Simulation summary

vdW-DF-cx run on ε-Au₃In finished: DOS within ~0.2 eV of E_F = 0.313 states/eV per atom
sX-LDA run on Ga₃AlP₃Sb(112̄0) (space group R3m), 6.0 Å film finished: ionization potential = 5.5 eV
vdW-DF-C09 run on WSi (space group P4/nmm), As substituting for Si, 1 in 16 (remark: doubtful: it includes the strain energy of another functional's geometry) finished: substitution energy E_sub = 1.0 eV
SevenNet-l3i5 (machine-learned potential) run on BaNiSi (space group P4/nmm) finished: average volume per atom = 28 Å3/atom
HSE06 run on InSbSeTe₂, neutral missing tellurium atom (next to 3 In) in a sheet, 35-atom cell finished: calculated largest E_g near the Fermi energy = 0.962 eV, calculated HOMO-LUMO energy gap ΔE_HL = 0.173 eV
MACE-MPA-0 (machine-learned potential) run on Li2Nb2Se3S (space group P3m1) (remark: without LO-TO splitting) finished: ω_max(Γ) = 319 1/cm
DSH+SOC run on Cd5Zn3Se8 (space group P3m1), neutral Se vacancy (site 4 of 8), 48-atom cell finished: calculated largest E_g near the Fermi energy = 2.017 eV, calculated HOMO-LUMO energy gap ΔE_HL = 2.017 eV
r²SCAN+rVV10 run on SnPtSe4 (space group C2/m) finished: CBM effective mass = 0.34 m_0